compound & symmetry & system & theory & remark & result \\
\hline
hexagonal InFeO3 & - & at 9 gigapascals & LDA & not the ground state & total magnetic moment per atom 0.5 Bohr magnetons per atom \\
AgCuCdSiS4 & I-4 & - & r2SCAN & - & softest optical mode frequency at q = 0 (negative if unstable) 45.72 1/cm \\
Y2CrN & R-3m & +3% biaxial strain in the (0001) plane, other dimensions held & MS-B86bl & - & total magnetic moment per atom 0.8 Bohr magnetons per atom \\
Au3Ag2 & C2/m, No. 12 & - & r2SCAN & - & formation enthalpy -0.1 eV per atom \\
Cu4As & I4/m, No. 87 & - & r2SCAN & - & a-axis length 5.814 Å; lattice constant c 3.699 Å; mass density 8.740 g/cc; mean nearest-neighbour distance 2.543 Å; shortest center-to-vertex distance in the As coordination polyhedron 2.556 Å; d_max from As to its first coordination shell 2.646 Å \\
HfMnCu3Zn & R3m, No. 160 & - & LDA & not the ground state; doubtful: it includes the strain energy of another functional's geometry & ΔE_mix vs. F-43m HfCu4Zn and F-43m HfMn4Zn 197.3 meV/atom \\
NaBaAgPbSe4 & I-4, No. 82 & - & PBEsol & without LO-TO splitting & highest Γ-point phonon frequency 200 1/cm \\
AuCuGa & P3m1, No. 156 & - & HSEsol & - & N(E) within ~0.2 eV of EF 0.230 states/eV per atom; mean magnitude of the group velocity on the Fermi surface 11.08 10⁵ m/s \\
Sr2ScBiO6 & R-3, No. 148 & - & r2SCAN & - & calculated E_gap 2.7 eV \\
SrAg3Ga & I4mm, No. 107 & - & PBEsol & - & product of resistivity and electron mean free path in the ab plane 12.67 10⁻¹⁶ Ω m²; product of resistivity and electron mean free path along the c direction 21.07 10⁻¹⁶ Ω m²; Voigt-Reuss-Hill Poisson ratio ν_VRH 0.427; longitudinal sound velocity vl (polycrystalline) 3.300 km/s; speed of sound (shear waves, polycrystal) 1.176 km/s; elastic-constant Debye temperature TD 142.1 K \\
RbNaZrF6 & P312, No. 149 & - & r2SCAN & - & softest optical mode frequency at q = 0 (negative if unstable) 60.02 1/cm; average high-frequency dielectric constant 1.867; long-wavelength index of refraction (isotropic average) 1.367; birefringence Δn (ne − no) -0.014 \\
OF2 (oxygen difluoride) & I41/amd, No. 141 & - & PBEsol+D3 & - & mean atomic volume 14 Å³/atom \\
Ba2ZrSnO6 & Fm-3m & - & HSE06 & - & mean atomic volume 14 Å³/atom \\
Cu2Al3 & P-3m1, No. 164 & [11-20] axis strained uniaxially by -1% & EAM (force field) & - & mean atomic volume 14 Å³/atom \\
WNi3Zn2 & P4/mmm, No. 123 & - & HSE06 & - & softest optical mode frequency at q = 0 (negative if unstable) 92.09 1/cm \\
half-Heusler TiIrAs & - & biaxially strained by +0.5% in the (001) plane & LDA & - & calculated E_gap 0.8 eV \\